Calculated properties

Task: estimate the DD-r2SCAN result for substitutional barium on the hafnium site adjacent to an oxygen-site vacancy in monoclinic HfO2 (P21/c) (on O bonded to 3 Hf at 2.08 Å on average, magnetization 1 μB per cell at charge +1 and 0 μB per cell at charge 0) (remark: one charge is never the lowest (negative U); from an extrapolated curve; such values missed their lab check).
Answer: E(q = +1, Req of q = 0) − E(q = +1, Req of q = +1) 1.21 eV and dimensionless Huang–Rhys coupling constant S for the defect relaxing in charge state +1 from its charge 0 geometry 34

Task: estimate the r²SCAN result for substitutional lithium on the gallium site in ordered Ga0.25Al0.75P (P-43m) (ordered alloy) (remark: this charge state isn't settled).
Answer: dNN(Li–P) at q = 0 2.41 Å and magnitude of the Li displacement from its lattice site for defect charge 0 0.05 Å

Q: What does binary-encounter-Bethe (BEB) theory on G0W0 levels//ωB97X-D3(BJ) give for gaseous RuF4 (name: ruthenium tetrafluoride) (remark: not checked against measurements)?
A: The electron-impact ionisation rate coefficient for Maxwellian electrons at kT = 2 eV is 3.3e-17 m³/s, the electron-impact ionisation rate coefficient for Maxwellian electrons at kT = 3 eV is 5.2e-16 m³/s, the electron-impact ionisation rate coefficient for Maxwellian electrons at kT = 5 eV is 5.5e-15 m³/s and the electron-impact ionisation rate coefficient for Maxwellian electrons at kT = 10 eV is 4.1e-14 m³/s.

Task: estimate the r2SCAN+rVV10 result for one H2 molecule in LaAlO3 glass (at one cell's bottleneck, in a ring of 2 Al, 2 La and 4 O atoms, centred 1.13 Å from the nearest atom of the undisturbed glass, closest contact H to O 1.87 Å) (remark: not checked against measurements; a learned potential made the glass; bonds of the glass change; for the intact gas, which may also react with the glass; a lower site may be missing).
Answer: diffusion barrier (highest point on the lowest-barrier path through the glass, relative to the lowest-energy site) 1.22 eV

Task: estimate the HSE06 result for substitutional fluorine on the oxygen site adjacent to the hydrogen interstitial in zircon (ZrSiO4) (charge +1, spin 1/2, about C1 symmetry, nucleus: F with 1 Si at 1.66 Å and 2 Zr at 2.35 to 2.54 Å, part of the defect, 2.35 Å from the atom with the most spin) (remark: this charge is never the stable one).
Answer: net spin within the atom's Voronoi cell 0.035 electrons and local p-channel spin population (PAW-sphere projection) 0.003 electrons

Q: What does ωB97X-D3(BJ) give for gaseous Hf(OMe)3(OSiMe3)⁺ (doublet, cation of: trimethoxo(trimethylsiloxo)hafnium)?
A: The Hirshfeld charge q(Hf) is 0.93 e, the min. Hirshfeld charge, single OCH3 ligand is -0.17 e, the highest Hirshfeld charge on a methoxy ligand is -0.15 e, the Hirshfeld charge on the trimethylsiloxide ligand is 0.54 e, the Hirshfeld spin on Hf is 0.00 and the ρ_spin(Hirshfeld) per OMe ligand is 0.

Q: What does HSE06 on r2SCAN geometries give for the nearest metal to an H on metal at an O vacancy holding one H (charge +1) in a-InGaZnO (In:Ga:Zn = 5:1:6) (remark: such values missed their lab check, which had only other elements; a learned potential made the glass; some sites include a lasting rearrangement of the glass)?
A: The ¹¹⁵In C_Q magnitude (mean of 7 In sites) is 293 MHz, the ¹¹⁵In C_Q magnitude (min. of 7 In sites) is 144 MHz, the largest absolute ¹¹⁵In quadrupole coupling constant C_Q among 7 sites where the atom is In is 454 MHz and the 1σ dispersion in the magnitude of C_Q (e²qQ/h) for ¹¹⁵In over 7 indium sites is 108 MHz.

Q: What does harmonic transition-state theory on rev-vdW-DF2 give for WOF4* → WF4* + O* on the Si-terminated tetragonal WSi2(112) surface with 3.2 N(CH3)2/nm² preadsorbed (A = 1.24 nm²) (remark: this method missed its lab check on clean surfaces' barriers; the barrier may be too high, as the path starts above the reactants' lowest state; the surface itself rearranges; a lower path, on which other bonds change too, may exist; any barrier to entering the layer is left out; only an estimate, as no saddle converged; may be too fast, as any rise to the separated fragments isn't counted; further bonds break past the saddle)?
A: The log10 of the reactive uptake coefficient at 300 °C, excluding site blocking by the layer is -6.6.